| Formula | Space group | Theory | Remark | CBM effective mass [m₀] |
|---|---|---|---|---|
| rhombohedral Au$_{3}$NbSeTe$_{3}$ | R3m, no. 160 | HLE17 | - | 1.26 |
| orthorhombic BrH$_{2}$I$_{3}$Na$_{2}$ | Fmm2, no. 42 | LDA | - | 0.27 |
| rhombohedral Br$_{6}$CaPb$_{2}$ | R$\bar{3}$m, no. 166 | LDA | - | 0.37 |
| orthorhombic ordered Ba$_{0.5}$Ca$_{0.5}$F$_{2}$ | Cmc2$_{1}$, no. 36 | r²SCAN | - | 0.66 |
| CdGa2SnAs4 | I-42m | r²SCAN | doubtful: the gap is so narrow that the bands may be inverted | 0.02 |
| AgAuCuVTe4 | P222 | PBEsol | doubtful | 1.29 |
| cubic K$_{2}$PRb | Fm$\bar{3}$m, no. 225 | LDA | - | 0.12 |
| rhombohedral IrKSe$_{2}$ | R3m, no. 160 | r²SCAN | - | 0.36 |